Simulation summary

At the DFT (r2SCAN) level, FeCo₅Ga₂ (space group I4/mmm, No. 139) shows a total magnetic moment per atom of 1.33 μB per atom.

At the vdW-DF-cx level, FeCN₂ (space group P6₃/mmc, No. 194) (remark: not the ground state) shows a total magnetic moment per atom of 0.98 μB per atom.

At the DFT (PBEsol) level, Mn₃Fe₃Pd₂Ni₄ (space group P2/m, No. 10) shows a total magnetic moment per atom of 1.86 μB per atom.

According to DFT-LDA, FeMoB₂ (space group Amm2, No. 38) has a total magnetic moment per atom of 0.40 μB per atom.

At the DFT (PBEsol) level, RhCo₄Ga₅ (space group P4/mmm, No. 123) (uniaxial strain ∥ [001]: +1%) shows a total magnetic moment per atom of 0.05 μB per atom.

According to hybrid DFT (HSE06), Fe₅Co₂Pt (space group R3m, No. 160) ((0001) biaxial strain, ε = +3%) has a total magnetic moment per atom of 2.50 μB per atom.

At the hybrid DFT (HSE06) level, MgMnMo₂O₈ (space group P2, No. 3) (+1% biaxial (010) strain at constant perpendicular cell length) shows a total magnetic moment per atom of 0.42 μB per atom.

According to DFT (r2SCAN), LiIrF₆ (space group R-3m, No. 166) has a total magnetic moment per atom of 0.25 μB per atom.

At the DFT (PBEsol) level, ZrCrSb (space group Pnma, No. 62) shows a total magnetic moment per atom of 0.00 μB per atom.

According to DFT (r2SCAN), CoPt₇ (space group Fm-3m, No. 225) ((001) biaxial strain, ε = +2%) (remark: doubtful) has a total magnetic moment per atom of 0.55 μB per atom.

According to hybrid DFT (HSE06), YMn₃Ga₉ (space group C2/m, No. 12) (constrained to the YMn₃Al₉ lattice) has a total magnetic moment per atom of 0.70 μB per atom.

At the PBEsol+SOC level, VSb₃Se₈ (space group R-3m, No. 166) shows a total magnetic moment per atom of 0.11 μB per atom.

At the DFT (r2SCAN) level, hematophanite (Pb₄Fe₃O₈Cl) (under an applied pressure of 3 GPa) shows a total magnetic moment per atom of 0.92 μB per atom.

At the BLYP level, Cs₂NaMnH₆ (space group P-3m1, No. 164) (ferromagnetic alignment) shows a total magnetic moment per atom of 0.20 μB per atom.

At the DFT (r2SCAN) level, Ni₂AgCu₅ (space group C2/m, No. 12) shows a total magnetic moment per atom of 0.10 μB per atom.

At the DFT (r2SCAN) level, V3S2Se4 (space group P3m1) (on the lattice of Mo3S2Se4) shows a total magnetic moment per atom of 0.32 μB per atom.